First-principles data

r2SCAN run on CaBeZnTe3 (P3m1, trigonal) finished: directionally averaged hole effective mass (harmonic mean) = 0.480 m0
r2SCAN run on K2HfCl2I4 (C2/m) finished: directionally averaged hole effective mass (harmonic mean) = 0.996 m0
PBEsol+D3 run on BeZn2SeTe2 (P3m1) finished: directionally averaged hole effective mass (harmonic mean) = 0.242 m0
TASK run on InScB2N4 (I-42m) (remark: doubtful) finished: directionally averaged hole effective mass (harmonic mean) = 1.700 m0
MS1 run on Ba4GeS5 (I4) (remark: doubtful: the cell isn't fully relaxed) finished: directionally averaged hole effective mass (harmonic mean) = 1.878 m0
PBEsol run on vacancy-ordered double perovskite Cs2TeCl6 (Fm-3m, cubic) finished: directionally averaged hole effective mass (harmonic mean) = 2.099 m0, polycrystalline shear modulus in the Voigt-Reuss-Hill approximation = 6.18 GPa, aggregate Young's modulus Y (VRH) = 15.63 GPa, c11 = 17.65 GPa, c12 = 7.77 GPa, c44 = 7.18 GPa
r2SCAN run on ScPdAs (F-43m, cubic) finished: directionally averaged hole effective mass (harmonic mean) = 0.192 m0
r2SCAN run on HfPt2S4Se2 (P-3m1, trigonal) finished: directionally averaged hole effective mass (harmonic mean) = 1.195 m0
TASK run on Ca2SnSe2S (Imm2, orthorhombic) finished: directionally averaged hole effective mass (harmonic mean) = 0.273 m0
LAK run on BeOsSn (I4mm, tetragonal) finished: directionally averaged hole effective mass (harmonic mean) = 0.188 m0
TASK run on Au2GeO3 (Cc, monoclinic) (remark: doubtful) finished: directionally averaged hole effective mass (harmonic mean) = 2.381 m0
rev-vdW-DF2 run on PN2Br5 (P1, triclinic) finished: directionally averaged hole effective mass (harmonic mean) = 3.134 m0
GLLB-SC run on BaSr2Sb2 (P-3m1) finished: directionally averaged hole effective mass (harmonic mean) = 0.645 m0
HSE06 run on Zn3CdHg2Se4Te2 (Cm, monoclinic) (remark: doubtful: the gap is so narrow that the bands may be inverted) finished: directionally averaged hole effective mass (harmonic mean) = 0.138 m0
LDA run on KRbSnCl6 (P3m1) (remark: doubtful) finished: directionally averaged hole effective mass (harmonic mean) = 1.282 m0
rVV10 run on HfSn2S3Se3 (R3, rhombohedral) (remark: doubtful: two programs disagree under rVV10) finished: directionally averaged hole effective mass (harmonic mean) = 0.987 m0
r2SCAN run on CsCaInBr2Cl4 (C2, monoclinic) (remark: doubtful) finished: directionally averaged hole effective mass (harmonic mean) = 7.992 m0
vdW-DF run on CsRbZn2P2 (P-3m1, trigonal) finished: directionally averaged hole effective mass (harmonic mean) = 0.163 m0
vdW-DF3-opt1 run on CsNaSe (P-6m2) finished: directionally averaged hole effective mass (harmonic mean) = 0.639 m0, polycrystalline shear modulus in the Voigt-Reuss-Hill approximation = 9.87 GPa, aggregate Young's modulus Y (VRH) = 25.25 GPa, c11 = 40.79 GPa, c12 = 20.29 GPa
r2SCAN run on Si2SSe3 (C2) finished: directionally averaged hole effective mass (harmonic mean) = 1.020 m0
HSE06+D3(BJ) run on H2InI3Br2 (P1) (remark: doubtful) finished: directionally averaged hole effective mass (harmonic mean) = 1.873 m0
optB88-vdW run on Cu3VSe3Te (R3m, rhombohedral) finished: directionally averaged hole effective mass (harmonic mean) = 0.516 m0
MGGAC run on Ga3BP3As (Amm2, orthorhombic) finished: directionally averaged hole effective mass (harmonic mean) = 0.261 m0
r2SCAN run on Ba2SnO4 (Fddd, orthorhombic) (remark: doubtful) finished: directionally averaged hole effective mass (harmonic mean) = 2.057 m0
vdW-DF2 run on Sr4ZnCdAs4 (Cm, monoclinic) (remark: doubtful: the gap is so narrow that the bands may be inverted) finished: directionally averaged hole effective mass (harmonic mean) = 0.153 m0
PBEsol run on Rh4Bi4SeS3 (R3, rhombohedral) finished: directionally averaged hole effective mass (harmonic mean) = 0.346 m0, polycrystalline shear modulus in the Voigt-Reuss-Hill approximation = 63.64 GPa, aggregate Young's modulus Y (VRH) = 163.6 GPa, highest zone-center phonon frequency of the computed cell = 303.5 cm^-1, enthalpy of mixing ΔH_mix from the P213 end members RhBiSe and RhBiS = 6.806 meV per atom, Hill-averaged Poisson ratio = 0.285
rMS-RPBEl run on Sr2AgAs (R-3m) (remark: doubtful) finished: directionally averaged hole effective mass (harmonic mean) = 0.685 m0
r2SCAN run on Cd2P2O7 (C2/m) finished: directionally averaged hole effective mass (harmonic mean) = 1.470 m0
N12 run on Cd2Sn2S3Se (Cm) (remark: doubtful) finished: directionally averaged hole effective mass (harmonic mean) = 0.800 m0
r2SCAN run on In2GaPAs2 (P3m1, trigonal) finished: directionally averaged hole effective mass (harmonic mean) = 0.077 m0
PBEsol run on InGa4P4Sb (Cm) (remark: doubtful) finished: directionally averaged hole effective mass (harmonic mean) = 0.143 m0
r2SCAN run on NaPt2Te3 (R-3m, rhombohedral) finished: directionally averaged hole effective mass (harmonic mean) = 0.427 m0